First-principles data

HfV<sub>2</sub>Se<sub>6</sub> (C2/m) by r²SCAN+rVV10 → second-order elastic constant C<sub>44</sub> 25.7 GPa, second-order elastic constant C<sub>55</sub> 28.8 GPa, second-order elastic constant C<sub>66</sub> 19.7 GPa, second-order elastic constant C<sub>15</sub> 10.5 GPa, second-order elastic constant C<sub>25</sub> 7.6 GPa, second-order elastic constant C<sub>35</sub> 22.4 GPa
RbGdP<sub>4</sub>O<sub>12</sub> (P2<sub>1</sub>/c) by r²SCAN → second-order elastic constant C<sub>44</sub> 51.5 GPa, second-order elastic constant C<sub>55</sub> 34.1 GPa, second-order elastic constant C<sub>66</sub> 40.9 GPa, second-order elastic constant C<sub>15</sub> -6.9 GPa, second-order elastic constant C<sub>25</sub> -14.8 GPa, second-order elastic constant C<sub>35</sub> -10.8 GPa